DFT-LDA run on ScGaN₂ (R3̄m, #166) (remark: doubtful: it includes the strain energy of another functional's geometry) finished: heat of formation = -1.5 eV atom⁻¹
MACE-MPA-0 (machine-learned potential) run on Ta2NbRu3 (P4/mmm) finished: heat of formation = -0.3 eV atom⁻¹